First-principles data

a-InGaO (In:Ga = 1:5), O atom (neighbours Ga at 1.88 Å (which has 4 O), Ga at 1.91 Å (4 O), In at 2.14 Å (5 O)), defect-free quenched configuration #8, spectral broadening 1 eV, measured ZnO peak used as the energy calibration standard by r²SCAN with half a core hole (remark: not checked against measurements; a learned potential made the glass) → O K-edge absorption cross section at the 1st of 2 peaks 1.20 Mb, O K-edge XANES peak height (absolute cross section, 2nd of 2 peaks) 1.16 Mb
amorphous In-Ga-Zn oxide (In:Ga:Zn = 1:1:2), O atom (bonded to 1 Ga and 3 Zn; 3.06 Å from the defect) at interstitial H (charge -1; as a hydroxyl; nearest metals Zn at 2.4 Å, Zn at 2.4 Å, Zn at 2.5 Å, Zn at 2.8 Å and In at 2.9 Å) by DFT (r2SCAN) (remark: such values missed their lab check; a learned potential made the glass; it may ionize in a larger cell; metals trap two of the electrons, and in HSE06 such forms are almost never as stable as charge +1; includes a lasting rearrangement of the glass) → nuclear quadrupole coupling constant C_Q of ¹⁷O -1.30 MHz, quadrupolar asymmetry 0.46
hydroxylated m-HfO2(-111) slab carrying 2.3 terminal OH and 2.3 bridging OH groups per square nanometre, reaction O-H* + GaMe3 → O-GaMe2* + CH4 (first ligand exchange), 1.31 nm² surface cell by transition-state theory on rev-vdW-DF2//r²SCAN+rVV10 (remark: r2SCAN+rVV10 missed its lab check on barriers; other bonds change too) → log10 of the reaction rate per free site (s⁻¹) from the gas phase at 1 Torr and 200 °C 4.3, log10 of the reaction rate per free site (s⁻¹) from the gas phase at 1 Torr and 300 °C 3.6, log10 of the reaction rate per free site (s⁻¹) from the gas phase at 1 Torr and 400 °C 3.1, log10 surface reaction rate constant (s⁻¹, from the adsorbed state, 100 °C) 6.5, log10 surface reaction rate constant (s⁻¹, from the adsorbed state, 200 °C) 8.0, log10 surface reaction rate constant (s⁻¹, from the adsorbed state, 300 °C) 9.1
polar orthorhombic (Pca21) Hf0.5Zr0.5O2 with Ga on 12.5% of the cation sites and compensating vacancies on 3.12% of the O sites, (001) film at 0% biaxial strain, one quasi-random Hf14Zr14Ga4O62 cell, uniform polarization reversal with oxygen crossing the cation planes, through Pbcm by r²SCAN+rVV10 (remark: includes an atom's hop to another site) → V‡ per cation site 32.78 Å^3, computed band gap Eg (at the transition state) 4.01 eV
In-Ga-Zn oxide (amorphous, 1:3:2 metal atomic ratio), Ga atom (bonded to 4 O; 3.66 Å from the defect) at an O vacancy holding two H (charge 0; as two H on metals; the missing O was bonded to 2 Ga and 2 Zn; nearest metals Zn at 1.9 Å, Ga at 2.0 Å, Ga at 2.1 Å, Zn at 2.4 Å and Zn at 3.4 Å) by LAK on r²SCAN geometries (remark: such values missed their lab check; a learned potential made the glass) → quadrupole interaction constant C_Q of the ⁷¹Ga nucleus -17.1 MHz
bare Cu2O(111), reaction AlMe3 → AlMe2* + Me* (dissociative adsorption), 1.24 nm² cell by r²SCAN+rVV10 (remark: this method missed its lab check on barriers; the reference surface relaxed to a lower form; the saddle covers only part of the step) → activation energy from the adsorbed state 0.29 eV, barrier height measured from the separated reactants -2.15 eV, Ea,rev 0.89 eV
Ruddlesden-Popper Ca4Hf3O10, (001) film at 0% biaxial strain, space group P21/c, the ideal Ruddlesden-Popper cell's axes a ≤ b, single domain at 0 K and fixed strain by DFT (LDA) (remark: not checked against measurements; the Ruddlesden-Popper cell can't hold tilts that may lower it) → lowest principal value of the static dielectric constant κ 20.7, middle principal value of the diagonalised static permittivity tensor 24.2, ε_static (largest eigenvalue) 25.3
copper in Fm-3m, No. 225, substitutional-interstitial V-O pair (V on the Cu site), 108-site cell, d_pair = 4.09 Å, 1 host neighbor in common, CN(O–Cu) = 6 by DFT (r2SCAN) → change in relaxation volume upon pair formation -0.1 Å^3, greatest distance moved by a host atom 0.21 Å, V Bader charge 1.03 e, d_min(V-Cu) 2.49 Å, displacement of V from the ideal lattice site 0.04 Å, O Bader charge -1.15 e